Computed values

Formula, Symmetry, Case, Method, Remark, Result
YbNi₂AsP, No. 42, -, MS2, 4f levels left out, computed band-gap energy 0.00 eV
Zr₃NbN₃, No. 63, "(0 0 1) surface, d_slab = 9.2 Å", WC, -, WF 3.03 eV
NbMoAl₆, No. 12, "(0 1 0) surface, d_slab = 9.7 Å", r²SCAN, -, surface energy per unit area 1.93 J/m^2
MoNiB₂, No. 62, "(0 0 1) surface, d_slab = 8.9 Å", GGA-PBEsol, -, surface energy per unit area 2.44 J/m^2
NiZn₂Al₆, No. 189, "(10-10) surface, d_slab = 11.9 Å", HSE12s, -, computed band-gap energy 0.00 eV
FeCo₄Ni, No. 156, -, r²SCAN, -, cell volume per atom 10.9 Å^3/atom
KCuS, No. 63, -, HSE, -, a-axis lattice constant 4.002 Å; lattice parameter b 6.929 Å; c-axis lattice parameter 9.483 Å; theoretical density 3.402 g cm⁻³; average nearest-neighbor distance ⟨dNN⟩ 2.643 Å; mean separation ⟨d⟩ between potassium and its 12 closest neighbors 3.310 Å
AgCu₂Al₂, No. 127, "(1 0 1) surface, d_slab = 10.3 Å", GGA-PBEsol, -, surface energy per unit area 1.30 J/m^2
Sc₃In₃TiSe₈, No. 166, -, optB88-vdW, doubtful: it includes the strain energy of another functional's geometry, formation energy -1.24 eV/atom
Sr₃ScIn₁₂, No. 123, "neutral strontium vacancy (VSr) (site 2 of 2), 32-atom cell, μi = μi(pure element)", PET-OMat-S (machine-learned potential), -, formation enthalpy 1.88 eV
CsNaCd₂Sb₂, No. 164, "(11-20) surface, d_slab = 9.7 Å", MACE-MPA-0 (machine-learned potential), -, surface energy per unit area 0.34 J/m^2
LiTl₂TiCl₆, -, "(10-10)-oriented slab, thickness t ≈ 12 Å (ordered-cell indices), I substitution at the outermost Cl sites", GGA-PBEsol, -, WF 4.20 eV
In₆Bi₂SbSe₃, No. 12, -, DFT-LDA, -, cell volume per atom 26.1 Å^3/atom
YAuBi₂, -, "(101)-oriented slab, ~8 Å slab cut parallel to {112} of the tetragonal parent structure, with Sb occupying the outermost Bi sites", r²SCAN, -, density of states within about 0.2 eV of the Fermi energy 0.473 states/eV per atom
MgY₂GeO₆, No. 148, "(11-20) surface, d_slab = 10.8 Å", GGA-PBEsol, -, surface energy per unit area 1.18 J/m^2
SnGa2O4, Ama2, "neutral Sn vacancy, 42-atom cell, from the pure elements", vdW-DF-C09, doubtful: it includes the strain energy of another functional's geometry, formation enthalpy 4.10 eV
MnAu₂Sn₆, No. 71, "(0 0 1) surface, d_slab = 21.4 Å", r²SCAN, doubtful: it includes the strain energy of another functional's geometry, surface energy per unit area 0.48 J/m^2
AlB2-type ZrB2, P6/mmm, "(10-11) surface, 10.8 Å film", r²SCAN, -, average nearest-neighbor distance ⟨dNN⟩ 2.026 Å; film thickness (nucleus to nucleus) 9.124 Å; shortest interatomic contact 1.776 Å
Ba4PdP2, I-42d, "Co substituting for Pd, 1 in 4", GGA-PBEsol, -, maximum atom-resolved spin moment 1.324 μB
ZrPdSi, No. 62, "arsenic on the silicon site (AsSi), 1/8 substitution", SevenNet-l3i5 (machine-learned potential), -, substitution energy E_sub -0.11 eV
K3Na3Cd3Sn2PbS12, C2, -, MS2, doubtful: it includes the strain energy of another functional's geometry, formation energy -0.85 eV/atom
CdO, No. 225, -, MS-PBEl, "doubtful: the average over energy may be far from the value at the Fermi level itself, and can even change the other way", density of states within about 0.4 eV of the Fermi energy 0.271 states/eV per atom
Fe₂Si, No. 164, "cadmium on the silicon site (CdSi), 1/12 substitution", GGA-PBEsol, -, a-axis lattice constant 3.911 Å; c-axis lattice parameter 4.810 Å; avg. dopant–NN distance (8 neighbors) 2.517 Å; volume change per atom 2.163 %
RbHS, No. 160, "(11-20) surface, d_slab = 15.5 Å", optB86b-vdW, doubtful: it includes the strain energy of another functional's geometry, surface energy per unit area 0.28 J/m^2